Simulation summary

| formula | case | functional | remark | log₁₀ of the net reaction rate per surface site (s⁻¹) at 250 °C, side reactions ignored | log₁₀ of the net reaction rate per surface site (s⁻¹) at 400 °C, side reactions ignored | log₁₀ of the net reaction rate per surface site (s⁻¹) at 550 °C, side reactions ignored |
|---|---|---|---|---|---|---|
| amorphous SiO2 with 4.1×10¹⁴ OH/cm² | reaction O-H* + MoO2Cl2 → O-MoO2Cl* + HCl at a full inhibitor layer of (diethylamino)trimethylsilane (bound by SiMe3(NEt2) + H* → SiC3H9* + C4H11N; 2.8 per nm²), less one molecule per cell,, 1.45 nm² cell, gas at 10 Pa | transition-state theory on HSE06-D3(BJ)//r²SCAN+rVV10 | not checked against measurements; one patch of a glass that a learned potential made; the slab has a lower form; with estimated vibrations | -1.9 | -1.5 | -1.3 |